Relaxed structures from a DFT study of Li on Be's site next to interstitial H in BeO (P63mc)

They can include metastable forms and reference structures, such as a clean host or a free molecule. Learned potentials proposed many of the starting structures, and made any amorphous part.

A periodic cell (Be149HLiO150), relaxed in HSEsol:
301
Lattice="13.3585 0 0 -6.6792 11.5688 0 0 0 13.0094" pbc="T T T"
Be -0.002 1.548 0.005
Be 8.011 1.545 0.001
Be 10.677 1.556 0.006
Be -1.337 3.859 0.001
Be 1.334 3.859 0
Be 4.006 3.857 0.001
Be 9.349 3.859 0.002
Be -0.002 6.171 0
Be 2.668 6.17 0
Be 6.669 8.426 0.019
Be 1.332 8.483 0.001
Be 4.002 8.483 0.005
Be -5.298 10.835 0.019
Be -0.004 10.798 0.002
Be 2.655 10.799 0.006
Be 5.251 10.85 0.096
O -0.004 1.543 1.646
O 2.669 1.543 1.639
O 5.342 1.543 1.638
O 8.012 1.544 1.641
O 10.682 1.547 1.647
O -1.338 3.858 1.64
O 1.334 3.857 1.639
O 4.006 3.857 1.639
O 6.677 3.857 1.638
O 9.348 3.858 1.64
O -2.673 6.171 1.638
O -0.002 6.171 1.639
O 2.669 6.171 1.639
O 5.341 6.172 1.639
O 8.013 6.172 1.638
O -4.011 8.486 1.638
O -1.338 8.484 1.638
O 1.333 8.484 1.64
O 4.005 8.486 1.646
O 6.675 8.485 1.645
O -5.347 10.8 1.645
O -2.675 10.798 1.638
O -0.003 10.799 1.64
O 2.665 10.799 1.647
O 5.324 10.809 1.686
Be 1.334 0.777 2.177
Be 4.007 0.773 2.167
Be 6.677 0.772 2.169
Be 9.345 0.774 2.175
Be 12.016 0.788 2.194
Be -0.001 3.089 2.17
Be 2.67 3.087 2.168
Be 5.342 3.085 2.168
Be 8.012 3.086 2.169
Be 10.683 3.09 2.172
Be -1.337 5.401 2.168
Be 1.334 5.4 2.169
Be 4.005 5.399 2.168
Be 6.677 5.398 2.167
Be 9.35 5.4 2.167
Be -2.673 7.713 2.166
Be -0.003 7.712 2.168
Be 2.667 7.711 2.17
Be 5.337 7.71 2.177
Be 8.016 7.711 2.173
Be -4.006 10.026 2.173
Be -1.338 10.026 2.167
Be 1.329 10.026 2.172
Be 3.989 10.023 2.194
Be 6.675 10.028 2.189
O 1.335 0.771 3.812
O 4.008 0.772 3.803
O 6.678 0.772 3.807
O 9.349 0.772 3.811
O 12.02 0.775 3.823
O -0.001 3.087 3.807
O 2.671 3.086 3.805
O 5.343 3.085 3.805
O 8.014 3.085 3.807
O 10.686 3.087 3.809
O -1.337 5.399 3.806
O 1.335 5.399 3.806
O 4.006 5.399 3.805
O 6.678 5.398 3.803
O 9.351 5.399 3.804
O -2.672 7.712 3.803
O -0.001 7.712 3.806
O 2.669 7.712 3.807
O 5.343 7.713 3.812
O 8.013 7.713 3.808
O -4.009 10.028 3.808
O -1.337 10.026 3.804
O 1.334 10.026 3.809
O 4.003 10.026 3.823
O 6.678 10.027 3.818
Be 0 1.548 4.342
Be 2.674 1.545 4.335
Be 5.343 1.543 4.336
Be 8.013 1.543 4.339
Be 10.682 1.546 4.344
Be -1.337 3.858 4.338
Be 1.335 3.858 4.336
Be 4.007 3.856 4.334
Be 6.678 3.856 4.336
Be 9.349 3.857 4.337
Be -2.672 6.17 4.335
Be -0.001 6.17 4.337
Be 2.67 6.169 4.336
Be 5.343 6.166 4.335
Be 8.014 6.167 4.334
Be -4.006 8.482 4.333
Be -1.336 8.484 4.335
Be 1.334 8.483 4.338
Be 4.003 8.481 4.342
Be 6.679 8.484 4.347
Be -5.344 10.798 4.347
Be -2.67 10.799 4.334
Be -0.002 10.798 4.337
Be 2.666 10.799 4.344
Be 5.342 10.798 4.352
O 0 1.547 5.973
O 2.677 1.545 5.968
O 5.345 1.543 5.973
O 8.015 1.542 5.976
O 10.685 1.543 5.978
O -1.336 3.857 5.975
O 1.336 3.857 5.973
O 4.009 3.855 5.971
O 6.68 3.854 5.973
O 9.351 3.854 5.973
O -2.671 6.169 5.972
O 0 6.17 5.974
O 2.671 6.169 5.973
O 5.343 6.164 5.968
O 8.016 6.164 5.967
O -4.002 8.481 5.965
O -1.334 8.483 5.972
O 1.335 8.483 5.975
O 4.004 8.481 5.973
O 6.68 8.485 5.987
O -5.344 10.796 5.987
O -2.666 10.8 5.967
O 0.001 10.798 5.973
O 2.67 10.799 5.978
O 5.348 10.794 5.992
Be 1.34 0.782 6.496
Be 4.01 0.772 6.503
Be 6.68 0.771 6.505
Be 9.35 0.772 6.51
Be 12.023 0.777 6.505
Be 0 3.088 6.506
Be 2.673 3.087 6.502
Be 5.344 3.084 6.504
Be 8.016 3.084 6.505
Be 10.687 3.086 6.506
Be -1.335 5.399 6.505
Be 1.335 5.399 6.505
Be 4.006 5.396 6.502
Be 6.68 5.396 6.503
Be 9.353 5.395 6.502
Be -2.668 7.71 6.503
Be 0 7.712 6.505
Be 2.669 7.71 6.506
Be 5.336 7.704 6.496
Be 8.025 7.704 6.493
Be -3.996 10.022 6.493
Be -1.332 10.026 6.502
Be 1.335 10.025 6.506
Be 4.003 10.023 6.505
Be 6.683 10.024 6.536
O 1.346 0.798 8.121
O 4.012 0.772 8.141
O 6.682 0.77 8.143
O 9.352 0.771 8.147
O 12.021 0.783 8.138
O 0.001 3.089 8.144
O 2.674 3.092 8.138
O 5.344 3.084 8.142
O 8.017 3.083 8.143
O 10.688 3.087 8.143
O -1.334 5.398 8.142
O 1.335 5.399 8.142
O 4.002 5.392 8.138
O 6.68 5.394 8.141
O 9.358 5.39 8.138
O -2.665 7.708 8.14
O 0.002 7.71 8.142
O 2.668 7.71 8.144
O 5.325 7.69 8.121
O 8.036 7.689 8.118
O -3.977 10.019 8.118
O -1.325 10.024 8.138
O 1.335 10.024 8.143
O 3.996 10.022 8.138
O 6.689 10.02 8.202
Be 6.68 8.381 8.649
Be -5.254 10.848 8.649
Be 0.003 1.547 8.674
Be 5.347 1.543 8.673
Be 8.016 1.542 8.676
Be 2.683 1.558 8.674
Be 10.684 1.551 8.679
Be -1.335 3.858 8.674
Be 1.337 3.859 8.673
Be 4.008 3.856 8.673
Be 6.681 3.852 8.673
Be 9.354 3.853 8.674
Be -2.669 6.167 8.672
Be 0 6.169 8.673
Be 2.67 6.168 8.673
Be 5.335 6.152 8.674
Be 8.026 6.153 8.674
Be -4.001 8.479 8.667
Be -1.332 8.482 8.672
Be 1.335 8.482 8.674
Be 4.005 8.478 8.674
Be -2.652 10.796 8.674
Be 0.004 10.796 8.674
Be 2.663 10.796 8.679
Be 5.291 10.828 8.674
Li 6.746 9.988 10.069
O 6.678 8.291 10.249
O -5.177 10.895 10.249
O 0.002 1.543 10.312
O 5.351 1.545 10.311
O 8.015 1.543 10.313
O 2.695 1.578 10.31
O 10.677 1.561 10.317
O 6.681 3.848 10.311
O -1.334 3.858 10.313
O 1.335 3.86 10.312
O 4.008 3.856 10.311
O 9.355 3.851 10.312
O 5.324 6.132 10.31
O 8.035 6.132 10.31
O -2.668 6.168 10.311
O 0 6.17 10.311
O 2.668 6.168 10.312
O -4.008 8.484 10.304
O -1.333 8.481 10.311
O 1.335 8.481 10.313
O 4.008 8.481 10.312
O -2.629 10.798 10.31
O 0.006 10.797 10.312
O 2.65 10.797 10.317
O 5.248 10.852 10.305
Be 1.365 0.782 10.823
Be 4.015 0.775 10.834
Be 6.681 0.77 10.841
Be 9.349 0.772 10.842
Be 12.009 0.775 10.839
Be 0.001 3.083 10.84
Be 2.677 3.096 10.842
Be 5.344 3.084 10.839
Be 8.017 3.083 10.841
Be 10.686 3.09 10.843
Be -1.334 5.4 10.841
Be 1.334 5.4 10.841
Be 4 5.389 10.842
Be 6.68 5.39 10.834
Be 9.359 5.388 10.841
Be -2.675 7.714 10.836
Be 0 7.71 10.841
Be 2.673 7.712 10.84
Be 5.349 7.682 10.823
Be 8.009 7.686 10.824
Be -3.988 10.045 10.824
Be -1.323 10.025 10.841
Be 1.331 10.024 10.843
Be 3.997 10.036 10.839
H 6.38 10.199 11.689
O 1.335 0.776 12.481
O 4.006 0.772 12.479
O 6.678 0.771 12.481
O 9.348 0.773 12.486
O 12.013 0.774 12.499
O -0.002 3.085 12.482
O 2.67 3.09 12.483
O 5.342 3.086 12.48
O 8.014 3.086 12.481
O 10.685 3.09 12.485
O -1.337 5.4 12.481
O 1.333 5.4 12.481
O 4.002 5.397 12.483
O 6.677 5.399 12.479
O 9.352 5.399 12.483
O -2.676 7.715 12.478
O -0.002 7.712 12.481
O 2.67 7.714 12.482
O 5.338 7.71 12.481
O 8.008 7.715 12.48
O -4.013 10.031 12.48
O -1.335 10.025 12.483
O 1.33 10.025 12.485
O 4 10.032 12.499
O 6.637 10.05 12.611
Be 5.342 1.543 13.008
Be 2.674 1.55 13.007
Be 6.678 3.856 13.008
Be -2.673 6.172 13.008
Be 5.338 6.163 13.007
Be 8.016 6.166 13.006
Be -4.011 8.486 13.004
Be -1.338 8.483 13.008
Be -2.668 10.799 13.006

A periodic cell (Be149HLiO150, charge -2), relaxed in HSEsol:
301
Lattice="13.3585 0 0 -6.6792 11.5688 0 0 0 13.0094" pbc="T T T"
Be 5.34 1.542 0.001
Be 8.016 1.542 0.003
Be 10.686 1.54 -0.001
Be -1.334 3.856 0
Be 4.004 3.855 0.001
Be 9.351 3.854 0.001
Be -2.674 6.17 0
Be -0.001 6.17 0.004
Be 2.672 6.169 0.002
Be 5.342 6.173 0.003
Be 8.012 6.173 0.001
Be -4.008 8.487 0
Be -1.337 8.485 0.004
Be 1.335 8.484 0.003
Be 4.006 8.485 0.003
Be 6.676 8.486 -0.001
Be -2.673 10.799 -0.001
Be -0.002 10.8 0.002
Be 2.671 10.798 0.003
Be 5.343 10.798 0
O -0.001 1.542 1.636
O 2.668 1.541 1.634
O 5.339 1.533 1.635
O 8.014 1.534 1.639
O 10.688 1.536 1.633
O -1.331 3.858 1.634
O 1.333 3.857 1.636
O 3.996 3.859 1.635
O 6.674 3.854 1.63
O 9.356 3.856 1.636
O -2.668 6.173 1.635
O -0.001 6.172 1.642
O 2.666 6.172 1.64
O 5.335 6.175 1.639
O 8.016 6.176 1.636
O -4.004 8.489 1.634
O -1.336 8.484 1.642
O 1.333 8.483 1.641
O 4.003 8.485 1.641
O 6.673 8.49 1.633
O -5.345 10.798 1.636
O -2.673 10.796 1.636
O -0.002 10.793 1.64
O 2.67 10.794 1.641
O 5.342 10.798 1.637
Be 1.335 0.772 2.169
Be 4.006 0.77 2.168
Be 6.679 0.771 2.173
Be 9.347 0.772 2.175
Be 12.02 0.771 2.17
Be -0.001 3.086 2.169
Be 2.669 3.086 2.168
Be 5.337 3.083 2.156
Be 8.01 3.085 2.165
Be 10.69 3.082 2.159
Be -1.34 5.4 2.175
Be 1.334 5.399 2.173
Be 4.007 5.4 2.173
Be 6.676 5.396 2.165
Be 9.351 5.4 2.167
Be -2.674 7.71 2.175
Be -0.002 7.712 2.175
Be 2.67 7.712 2.174
Be 5.342 7.71 2.175
Be 8.013 7.719 2.159
Be -4.008 10.026 2.169
Be -1.337 10.026 2.173
Be 1.334 10.027 2.174
Be 4.005 10.026 2.173
Be 6.677 10.026 2.17
O 1.333 0.77 3.804
O 3.997 0.765 3.799
O 6.675 0.767 3.8
O 9.354 0.77 3.804
O 12.026 0.767 3.803
O 0.002 3.082 3.802
O 2.66 3.08 3.799
O 5.317 3.071 3.772
O 8.012 3.082 3.785
O 10.708 3.071 3.775
O -1.338 5.397 3.806
O 1.332 5.399 3.807
O 4.001 5.399 3.8
O 6.674 5.399 3.785
O 9.352 5.4 3.783
O -2.675 7.713 3.806
O -0.003 7.712 3.808
O 2.669 7.713 3.807
O 5.342 7.717 3.804
O 8.012 7.739 3.775
O -4.01 10.031 3.802
O -1.339 10.025 3.806
O 1.334 10.025 3.807
O 4.006 10.027 3.806
O 6.677 10.032 3.803
Be -0.002 1.542 4.338
Be 2.67 1.542 4.338
Be 5.338 1.539 4.334
Be 10.686 1.542 4.339
Be 6.655 3.843 4.326
Be 9.364 3.846 4.31
Be -1.338 3.854 4.338
Be 1.333 3.855 4.339
Be 4.002 3.855 4.334
Be -0.008 6.167 4.345
Be 2.674 6.167 4.344
Be 8.012 6.189 4.31
Be -4.011 8.485 4.338
Be -1.343 8.48 4.344
Be 1.334 8.484 4.342
Be 4.009 8.481 4.343
Be 6.677 8.484 4.339
Be -5.345 10.798 4.338
Be -2.675 10.797 4.339
Be -0.002 10.803 4.344
Be 2.669 10.802 4.343
Be 5.341 10.797 4.34
Be 8.012 1.556 4.364
Be -2.69 6.16 4.371
Be 5.352 6.162 4.364
O 6.567 3.792 5.899
O 9.453 3.804 5.883
O 8.02 6.286 5.883
O 0.002 1.541 5.974
O 2.664 1.539 5.973
O 5.322 1.507 5.953
O 8.014 1.523 5.965
O 10.701 1.524 5.972
O -1.312 3.853 5.969
O 1.329 3.857 5.971
O 3.965 3.857 5.953
O -2.669 6.172 5.982
O -0.001 6.171 5.976
O 2.662 6.173 5.975
O 5.325 6.18 5.965
O -3.999 8.508 5.969
O -1.336 8.484 5.976
O 1.332 8.483 5.976
O 4 8.488 5.973
O 6.67 8.507 5.972
O -5.345 10.801 5.974
O -2.675 10.792 5.971
O -0.003 10.789 5.975
O 2.671 10.79 5.973
O 5.342 10.798 5.975
Be 1.335 0.772 6.506
Be 4.007 0.764 6.507
Be 6.691 0.793 6.502
Be 9.332 0.786 6.507
Be 12.021 0.768 6.507
Be 0.002 3.088 6.506
Be 2.664 3.089 6.507
Be 5.299 3.06 6.501
Be 10.706 3.075 6.495
Be -1.364 5.403 6.504
Be 1.334 5.4 6.505
Be 4.031 5.4 6.502
Be -2.683 7.688 6.504
Be -0.006 7.71 6.505
Be 2.672 7.71 6.505
Be 5.346 7.69 6.507
Be 8.016 7.736 6.495
Be -4.005 10.028 6.506
Be -1.336 10.025 6.505
Be 1.333 10.029 6.505
Be 4.003 10.024 6.505
Be 6.674 10.028 6.507
Be 8.024 3.276 6.594
Be 6.848 5.313 6.594
Be 9.144 5.28 6.576
H 7.994 4.616 7.079
O 3.988 0.743 8.144
O 9.38 0.722 8.148
O 1.332 0.77 8.144
O 6.676 0.757 8.144
O 12.031 0.767 8.146
O 5.211 3.01 8.086
O 0.004 3.084 8.146
O 2.637 3.084 8.144
O 10.732 3.082 8.143
O 1.332 5.401 8.145
O 3.993 5.404 8.144
O 0 7.713 8.146
O 2.664 7.715 8.146
O 5.314 7.764 8.148
O 8.034 7.754 8.143
O -4.007 10.032 8.146
O -1.337 10.023 8.145
O 1.334 10.019 8.146
O 4.007 10.027 8.145
O 6.679 10.037 8.146
O 8.179 2.943 8.168
O -1.322 5.403 8.151
O 9.397 5.427 8.232
O 6.637 5.613 8.168
O -2.662 7.724 8.151
Li 6.701 3.87 8.647
Be 0 1.544 8.67
Be 2.673 1.544 8.666
Be 8.04 1.512 8.677
Be 10.684 1.543 8.664
Be 5.333 1.555 8.655
Be 4.013 3.842 8.655
Be 9.359 3.834 8.69
Be -1.33 3.859 8.672
Be 1.332 3.857 8.673
Be -2.659 6.179 8.687
Be 0.001 6.17 8.672
Be 2.674 6.166 8.669
Be 5.329 6.208 8.677
Be 7.999 6.19 8.69
Be -4.003 8.489 8.672
Be -1.336 8.486 8.672
Be 1.333 8.483 8.672
Be 4 8.495 8.673
Be 6.677 8.483 8.664
Be -5.343 10.798 8.67
Be -2.674 10.795 8.673
Be -0.003 10.803 8.669
Be 2.677 10.787 8.673
Be 5.342 10.798 8.671
O 0.001 1.543 10.313
O 2.67 1.543 10.312
O 5.341 1.539 10.315
O 8.018 1.52 10.336
O 10.689 1.54 10.315
O -1.329 3.859 10.32
O 1.334 3.859 10.316
O 4.003 3.857 10.315
O 9.364 3.853 10.343
O -2.654 6.181 10.337
O 0.004 6.173 10.317
O 2.666 6.173 10.315
O 5.324 6.185 10.336
O 8.018 6.184 10.342
O -4.003 8.49 10.319
O -1.332 8.487 10.317
O 1.333 8.483 10.316
O 4 8.49 10.319
O 6.677 8.488 10.315
O -5.344 10.799 10.313
O -2.671 10.796 10.316
O -0.002 10.792 10.315
O 2.672 10.789 10.32
O 5.342 10.798 10.314
O 6.68 3.858 10.466
Be 1.338 0.773 10.837
Be 4.014 0.777 10.835
Be 6.678 0.776 10.838
Be 9.347 0.77 10.843
Be 12.02 0.772 10.837
Be 0.001 3.087 10.84
Be 2.679 3.089 10.835
Be 5.36 3.096 10.844
Be 8.001 3.088 10.844
Be 10.685 3.086 10.844
Be -1.333 5.401 10.846
Be 1.337 5.4 10.841
Be 4.01 5.396 10.838
Be 6.674 5.386 10.844
Be 9.35 5.399 10.837
Be -2.669 7.715 10.846
Be 0 7.713 10.842
Be 2.671 7.712 10.841
Be 5.339 7.712 10.843
Be 8.014 7.712 10.844
Be -4.006 10.027 10.84
Be -1.335 10.028 10.841
Be 1.334 10.027 10.841
Be 4.005 10.026 10.844
Be 6.678 10.025 10.837
O 1.334 0.771 12.479
O 4.002 0.768 12.479
O 6.676 0.767 12.485
O 9.356 0.764 12.486
O 12.025 0.77 12.479
O 0.002 3.084 12.481
O 2.665 3.084 12.479
O 5.324 3.075 12.505
O 8.03 3.073 12.508
O 10.696 3.081 12.487
O -1.331 5.399 12.486
O 1.334 5.4 12.483
O 4.001 5.399 12.485
O 6.675 5.419 12.508
O 9.354 5.401 12.488
O -2.67 7.718 12.486
O -0.001 7.713 12.484
O 2.669 7.713 12.484
O 5.339 7.722 12.486
O 8.016 7.724 12.487
O -4.009 10.03 12.481
O -1.337 10.026 12.483
O 1.335 10.025 12.484
O 4.007 10.027 12.485
O 6.678 10.031 12.479
Be -0.001 1.542 13.008
Be 2.672 1.543 13.005
Be 1.336 3.856 13.008
Be 6.678 3.857 12.99
Be -5.345 10.799 13.008
